Relaxed structures from a DFT study of Zn2SnO4 (P4122) with F on 6.25% of the O sites (3.1×10²¹ cm⁻³); periodic array of neutral dopants, site beside 3 Zn and 1 Sn, at the undoped r2SCAN lattice

They can include metastable forms, forms that only their symmetry keeps from distorting, and reference structures, such as a clean host or a free molecule. Many lattices were held, and may come from another functional.

A doped cell (1 F, 15 O, 4 Sn and 8 Zn atoms), relaxed in r2SCAN on the undoped crystal's lattice:
28
Lattice="6.133 0 0 0 6.133 0 0 0 8.6148" pbc="T T T"
O 4.62 0.073 0.044
Sn 3.095 1.42 0.009
Zn 0.054 1.361 0.147
O 4.598 2.905 0.059
Zn 1.543 4.566 1.074
O 3.209 1.578 2.079
Sn 4.707 3.084 2.141
O 6.069 1.564 2.156
O 3.198 4.568 2.204
O 6.081 4.585 2.22
Zn 4.742 6.131 2.156
Zn 1.562 1.562 3.245
O 4.552 3.224 4.218
O 4.564 6.066 4.236
Sn 3.051 4.705 4.275
Zn 0 4.768 4.312
O 1.567 3.203 4.406
O 1.56 6.098 4.408
Zn 4.351 1.564 5.221
F 6.078 1.573 6.415
O 0.079 4.591 6.404
O 2.981 4.564 6.377
O 2.873 1.555 6.535
Sn 1.477 3.121 6.479
Zn 1.487 6.08 6.484
Zn 4.616 4.579 7.552
O 1.564 0.053 8.528
O 1.535 2.884 8.533

A doped cell (1 F, 15 O, 4 Sn and 8 Zn atoms), relaxed in r2SCAN on the undoped crystal's lattice:
28
Lattice="6.133 0 0 0 6.133 0 0 0 8.6148" pbc="T T T"
O 4.565 2.89 0.07
O 4.583 6.09 0.07
Zn 1.562 4.78 1.244
O 3.203 1.574 2.047
O 6.092 1.565 2.046
Sn 4.708 3.067 2.147
Zn 4.752 0.017 2.197
O 3.226 4.582 2.245
O 6.063 4.588 2.231
Zn 1.561 1.557 3.203
O 4.567 3.212 4.225
O 1.576 3.216 4.326
Sn 3.082 4.721 4.319
Zn 6.13 4.775 4.307
O 4.579 6.102 4.27
O 1.566 6.091 4.366
Zn 4.572 1.581 5.387
Sn 1.413 3.043 6.359
O 2.901 4.541 6.392
O 0.059 4.553 6.401
Zn 1.369 6.113 6.452
O 0.048 1.558 6.571
O 2.906 1.59 6.563
Zn 4.571 4.509 7.512
O 1.555 0.088 8.555
Sn 3.138 1.349 8.599
Zn 6.085 1.284 8.606
F 1.597 3.069 8.592
